HSE06 predicts that a Sb-for-Ge substitution in monoclinic ZrSrGe2O7 (C2) (1 in every 6 substituted) has a lattice parameter a of 7.238 Å, a cell parameter along the b axis of 8.954 Å, a lattice parameter c of 4.910 Å, a mean dopant-site bond length (CN = 4) of 1.959 Å and a relative change in volume per atom of 1.944 %.

r²SCAN+D3(BJ) predicts that In substituting for Ge (3-fold site) in Hf2Ge3SiN8 (Cm) (1 in 6) has a total spin magnetic moment of the cell of 0.935 μ_B and a max. atomic spin moment ms of 0.129 μ_B.

vdW-DF2 gives a Ga-for-In substitution in tetragonal InPd2Th2 (P4/mbm) (1 in every 6 substituted) (remark: doubtful: it includes the strain energy of another functional's geometry) a substitution energy of 0.08 eV.

r2SCAN predicts that an atomically thin sheet of monoclinic SnTaSe4 (C2/m) (thickness of 2 layers) has a computed energy gap of 0.00 eV.

r2SCAN gives monoclinic ordered Mg0.25Hg0.25Zn0.25Cd0.25S (Pm) a volume of 23.3 Å³/atom.

r2SCAN gives Pd substituting for Ni in FePtNi2 (P4/mmm) (1 in 16) (remark: doubtful: it includes the strain energy of another functional's geometry) a substitution energy of 0.23 eV.

HSE06 gives monoclinic Au3LaGe (Cm) a computed energy gap of 0.00 eV.

OFR2 predicts that a neutral Fe vacancy in FeAlSi (I4mm) (27-atom cell) has an average DOS within approximately ±0.4 eV of the Fermi level of 0.251 states/eV per atom, a DOS spin polarization near EF of 46.59 %, a total spin magnetic moment of the cell of 7 μ_B and a max. atomic spin moment ms of 1.147 μ_B.